{"formula": "GeO3Ru", "sg": "P2_1/c", "xc": "DFT-r2SCAN", "ρ [g/cm^3]": 7.27, "ΔE vs. competing phases [meV atom⁻¹]": 75, "cohesive energy [eV atom⁻¹]": 5.11, "D(EF) [per eV per atom]": 0.14}
{"formula": "OV", "sg": "C2/m", "case": "spin polarization neglected", "xc": "DFT-r2SCAN", "incompressibility [GPa]": 249}
{"formula": "PrCoIn2", "sg": "Cmmm", "xc": "DFT-r2SCAN", "remark": "4f moments left out", "magnetic moment [Bohr magnetons per atom]": 0.0}
{"formula": "Na3PbS", "sg": "R-3m", "xc": "r2SCAN+rVV10", "ρ [g/cm^3]": 3.92, "ΔE vs. competing phases [meV atom⁻¹]": 55, "cohesive energy [eV atom⁻¹]": 2.73, "D(EF) [per eV per atom]": 0.01}
{"formula": "KSrNbVO6", "sg": "Fddd", "case": "double counting: following, bands: pbesol, kelvin: 600", "xc": "PBEsol+DMFT at 600 K, paramagnetic", "energy gap from paramagnetic DMFT [eV]": 0.0, "m*/m_DFT from DMFT": 1.80, "coefficient of the T-linear electronic heat capacity per formula unit in DMFT [mJ/(mol K²)]": 11.3, "largest persistent on-site moment along one axis in the paramagnetic DMFT solution [Bohr magnetons]": 0.60, "highest DMFT-calculated instantaneous local moment along the quantization axis [Bohr magnetons]": 1.58}
{"formula": "FeInRh2", "sg": "P4/mmm", "xc": "DFT-r2SCAN", "magnetic moment [Bohr magnetons per atom]": 0.0}
{"formula": "Ge3Nb7", "sg": "I4/mcm", "xc": "DFT-r2SCAN", "atomic volume [Å³ per atom]": 17}
{"formula": "FNW", "sg": "Pnma", "xc": "DFT-r2SCAN", "atomic volume [Å³ per atom]": 12}
{"formula": "GaOPZn", "sg": "P2_1", "xc": "r2SCAN+rVV10", "ρ [g/cm^3]": 4.75, "cohesive energy [eV atom⁻¹]": 3.77}
{"formula": "Br6Cs2Sb", "sg": "Fm-3m", "case": "(331)-oriented surface", "xc": "DFT-r2SCAN", "specific surface energy [J/m^2]": 0.1}
{"formula": "NaGaCr2O4", "sg": "R3m", "xc": "PET-OMat, harmonic, on a structure that the potential relaxed and DFT didn't", "frequency of the softest zone-centre optic mode with a machine-learning interatomic potential (negative when imaginary) [cm⁻¹]": 20, "maximum phonon frequency at Γ from a machine-learned interatomic potential (no NAC) [cm⁻¹]": 666, "minimum phonon frequency over cell-doubling q-points with a machine-learned interatomic potential (negative values denote imaginary frequencies) [cm⁻¹]": 8, "MLIP minimum phonon frequency ω_min (negative if imaginary, otherwise 0) [cm⁻¹]": 0, "highest phonon wavenumber calculated with a machine-learning force field [cm⁻¹]": 666, "average vibrational frequency calculated with a machine-learned force field [cm⁻¹]": 345}
{"formula": "AgNbO4Pd", "sg": "C2", "xc": "DFT-r2SCAN", "heat of formation [eV atom⁻¹]": -1.6}
{"formula": "Ga6Se", "sg": "R-3m", "xc": "DFT-r2SCAN", "calculated minimum vertical gap between the valence and conduction bands [eV]": 1.02}
{"formula": "MoRu7", "sg": "P-6m2", "xc": "r2SCAN with the coupling to phonons", "electronic specific heat coefficient γ calculated with r2SCAN [mJ/(mol K²)]": 24.42}
{"formula": "Li4Nb2Ni3O16Pb3", "sg": "C2/m", "xc": "r2SCAN+U", "shear modulus [GPa]": 61, "tensile modulus [GPa]": 157}
{"formula": "Cs2FeNiO4", "sg": "R-3", "xc": "r2SCAN+U", "calculated VBM–CBM gap [eV]": 2.0}